Calculated properties

* the gas-phase dissociative ionization e⁻ + MnCp(CO)(CNMe) → MnCp(CNMe)⁺ + CO + 2 e⁻, CNMe: methyl isocyanide: B2GP-PLYP-D3(BJ)//ωB97X-D3(BJ) (remark: not checked against measurements; a ground state's spin is unsure; spin-contaminated) minimum energy thermochemically required for the reaction at 0 K 5.77 eV
* gas-phase dissociative ionization e⁻ + BMe2(SMe) → BMe2 + SMe⁺ (rearranged) + 2 e⁻: CCSD(T)//ωB97X-D3(BJ) (remark: not checked against measurements) minimum energy thermochemically required for the reaction at 0 K 12.45 eV
* gas-phase dissociative ionization e⁻ + LaCl₃(thf) → LaCl₂(thf)⁺ + Cl + 2 e⁻, thf: tetrahydrofuran: ωB97M-V//ωB97X-D3(BJ) (remark: not checked against measurements) minimum energy thermochemically required for the reaction at 0 K 10.51 eV
* the gas-phase dissociative electron attachment e⁻ + ZrCl3(NiPr2) → ZrCl3⁻ + NiPr2: B2GP-PLYP-D3(BJ)//ωB97X-D3(BJ) (remark: not checked against measurements; a ground state's spin is unsure; spin-contaminated) minimum energy thermochemically required for the reaction at 0 K 2.86 eV
* the gas-phase dissociative electron attachment e⁻ + Ru(acac)2(cod) → Ru(acac)(cod)⁻ + acac, acac: acetylacetonato, cod: 1,5-cyclooctadiene: B2GP-PLYP-D3(BJ)//ωB97X-D3(BJ) (remark: not checked against measurements) minimum energy thermochemically required for the reaction at 0 K 1.67 eV
* gas-phase ion-pair formation e⁻ + Pt(CO)2(PMe3) → Pt(CO)2⁻ + PMe3⁺ + e⁻: r²SCAN-D4//ωB97X-D3(BJ) (remark: not checked against measurements) minimum energy thermochemically required for the reaction at 0 K 7.91 eV
* gas-phase ion-pair formation e⁻ + MnCp(CO)(PF3) → MnCp(CO)⁺ + PF3⁻ + e⁻: B2GP-PLYP-D3(BJ)//ωB97X-D3(BJ) (remark: not checked against measurements; a ground state's spin is unsure; spin-contaminated) minimum energy thermochemically required for the reaction at 0 K 7.74 eV
* gas-phase dissociative electron attachment e⁻ + La(NMe2)3 → La(NMe2)2⁻ + NMe2: B2GP-PLYP-D3(BJ)//ωB97X-D3(BJ) (remark: not checked against measurements) minimum energy thermochemically required for the reaction at 0 K 2.85 eV
* gas-phase dissociative electron attachment e⁻ + Hf(NMe2)3(SMe) → Hf(NMe2)2(SMe)⁻ + NMe2: B2GP-PLYP-D3(BJ)//ωB97X-D3(BJ) (remark: not checked against measurements) minimum energy thermochemically required for the reaction at 0 K 3.97 eV
* the gas-phase dissociative electron attachment e⁻ + ScCl2(OtBu) → ScCl2 + OtBu⁻: ωB97M-V//ωB97X-D3(BJ) (remark: not checked against measurements; unsure, as CCSD(T) disagrees) minimum energy thermochemically required for the reaction at 0 K 3.34 eV
* the gas-phase dissociative electron attachment e⁻ + YCl3(py) → YCl3⁻ + pyridine, py: pyridine: ωB97M-V//ωB97X-D3(BJ) (remark: not checked against measurements) minimum energy thermochemically required for the reaction at 0 K 0.18 eV
* gas-phase ion-pair formation e⁻ + SiEt(NMe2) → SiEt⁻ + NMe2⁺ (rearranged) + e⁻: r²SCAN-D4//ωB97X-D3(BJ) (remark: not checked against measurements) minimum energy thermochemically required for the reaction at 0 K 8.68 eV
* the gas-phase dissociative ionization e⁻ + YCp2H → YCpH + Cp⁺ + 2 e⁻: r²SCAN-D4//ωB97X-D3(BJ) (remark: not checked against measurements) minimum energy thermochemically required for the reaction at 0 K 12.63 eV
* gas-phase dissociative ionization e⁻ + SnMe2(OMe)2 → SnMe2(OMe)⁺ + OCH3 + 2 e⁻: CCSD(T)//ωB97X-D3(BJ) (remark: not checked against measurements) minimum energy thermochemically required for the reaction at 0 K 10.12 eV
* gas-phase electron-impact dissociative ionization of WCl₅·py to WCl₅⁺ + neutral pyridine, with 2 electrons outgoing, py: pyridine: B2GP-PLYP-D3(BJ)//ωB97X-D3(BJ) (remark: not checked against measurements) minimum energy thermochemically required for the reaction at 0 K 9.85 eV
* ionizing collision of an electron with a free NbF₅(AsH₃) molecule producing NbF₄(AsH₃) + F⁺ + 2e: CCSD(T)//ωB97X-D3(BJ) (remark: not checked against measurements) minimum energy thermochemically required for the reaction at 0 K 22.70 eV
* gas-phase ion-pair formation e⁻ + Pt(MeCp)HMe2 → PtHMe2⁺ + MeCp⁻ + e⁻: ωB97M-V//ωB97X-D3(BJ) (remark: not checked against measurements) minimum energy thermochemically required for the reaction at 0 K 8.70 eV
* gas-phase dissociative electron attachment e⁻ + YCp2(SH) → YCp2 + SH⁻: ωB97M-V//ωB97X-D3(BJ) (remark: not checked against measurements) minimum energy thermochemically required for the reaction at 0 K 2.07 eV
* gas-phase dissociative ionization e⁻ + P(NEtMe)2(OH) → P(NEtMe)2⁺ + OH + 2 e⁻: r²SCAN-D4//ωB97X-D3(BJ) (remark: not checked against measurements) minimum energy thermochemically required for the reaction at 0 K 9.32 eV
* gas-phase dissociative ionization e⁻ + ZrPh(OMe)3 → Zr(OMe)3 + Ph⁺ + 2 e⁻: r²SCAN-D4//ωB97X-D3(BJ) (remark: not checked against measurements) minimum energy thermochemically required for the reaction at 0 K 11.48 eV
* gas-phase dissociative ionization e⁻ + TeH(hmds) → Te(hmds) + H⁺ + 2 e⁻, hmds: bis(trimethylsilyl)amido: r²SCAN-D4//ωB97X-D3(BJ) (remark: not checked against measurements) minimum energy thermochemically required for the reaction at 0 K 16.09 eV
* gas-phase ion-pair formation e⁻ + P(SMe)3 → P(SMe)2⁺ + SMe⁻ + e⁻: r²SCAN-D4//ωB97X-D3(BJ) (remark: not checked against measurements) minimum energy thermochemically required for the reaction at 0 K 7.49 eV
* gas-phase ion-pair formation e⁻ + AlH(NMe2) → AlH⁻ + NMe2⁺ (rearranged) + e⁻: PBE0-D3(BJ)//ωB97X-D3(BJ) (remark: not checked against measurements) minimum energy thermochemically required for the reaction at 0 K 8.08 eV
* gas-phase ion-pair formation e⁻ + TaCl(NMe2) → TaCl⁻ + NMe2⁺ (rearranged) + e⁻: r²SCAN-D4//ωB97X-D3(BJ) (remark: not checked against measurements; a ground state's spin is unsure) minimum energy thermochemically required for the reaction at 0 K 9.17 eV